Calculated properties

When Ge4 O14 Pb3 Sn1 Zn1 (space group P1) is calculated with r²SCAN, the calculated density is 6.74 g/cc, the signed distance to the hull of all other phases (positive above) is 18 meV atom⁻¹ and the cohesive energy per atom is 4.66 eV/atom. We ran r2SCAN+rVV10 on As1 Rh1 Zr1 (space group F-43m) and found that its calculated density is 8.05 g/cc, its signed distance to the hull of all other phases (positive above) is 36 meV atom⁻¹ and its cohesive energy per atom is 6.10 eV/atom. When Be1 F6 Ni1 (space group P-1) is calculated with r2SCAN+rVV10, the calculated density is 3.14 g/cc, the signed distance to the hull of all other phases (positive above) is 55 meV atom⁻¹ and the cohesive energy per atom is 4.04 eV/atom. When ThAs2 (space group Pnma) is calculated with r2SCAN+rVV10, the calculated density is 8.81 g/cc, the signed distance to the hull of all other phases (positive above) is -19 meV atom⁻¹, the cohesive energy per atom is 5.42 eV/atom and the N(E_F) is 0.06 per eV per atom.